| compound | case | functional | remark | result |
|---|---|---|---|---|
| ruthenium(0001)/gallium oxide (100) (β-gallia type) | - | r2SCAN+rVV10 | - | interfacial distance 2.33 Å |
| largely disordered IrZr on an a-Al2O3 substrate, with 4.5 interfacial O atoms per nm² | - | DFT (r2SCAN) | a learned potential made the glass | Φ_m,vac (separated metal slab) 3.777 eV |
| Mg0.375Cd0.0625Zn0.5625O/zinc oxide interface, strained to ZnO (0001) | - | HSE06 + spin-orbit coupling | this method failed a lab check: barrier for holes | valence band offset (Mg0.375Cd0.0625Zn0.5625O relative to ZnO) -0.322 eV |
| magnesium silicon arsenide (110) (I-42d)/silver indium sulfide (110) (I-42d) heterostructure | - | r2SCAN+rVV10 with dielectric-dependent hybrid r2SCAN band edges | this method missed its lab check | valence band offset (MgSiAs2 relative to AgInS2) 0.52 eV; conduction band offset (MgSiAs2 relative to AgInS2) 0.74 eV |
| trinickel silicide (110) (Pm-3m)/TiAlN2(001) (P4/mmm) [rock salt (100)] stack | - | r2SCAN+rVV10 | - | ideal work of separation 3.51 J m-2; shortest interatomic distance across the interface 1.90 Å; Φ(Ni3Si) − Φ(TiAlN2) 2.75 eV |
| Cu as an interstitial at the interface of Si0.75Ge0.25 on Si(001) | 1.69×10¹⁴ per cm² | DFT (r2SCAN) | the alloy is an ordered stand-in | impurity energy at the interface relative to the Si interior -0.03 eV; energy of segregation to the interface from within Si0.75Ge0.25 -0.08 eV; dopant energy difference (Si0.75Ge0.25 interior minus Si interior) 0.06 eV |
| AgMg(110) on Sr2TiO4(001) (K2NiF4 structure) | - | r2SCAN+rVV10 | this method failed a lab check: a work of adhesion's change between two substrates | ideal work of separation 1.03 J m-2; metal–substrate work of adhesion W_a (not exceeding 2σ_metal) 1.03 J m-2; contact angle (CA) 93 deg |
| In_Si at the NiSi(010)/Si(001) interface | at a coverage of 1.69 × 10¹⁴ atoms cm⁻² | DFT (r2SCAN) | an idealized interface; this method failed its lab check | impurity energy at the interface relative to the Si interior -1.09 eV; energy of segregation to the interface from within NiSi -0.56 eV; dopant energy difference (NiSi interior minus Si interior) -0.52 eV; n-SBH shift relative to the undoped interface 0.06 eV |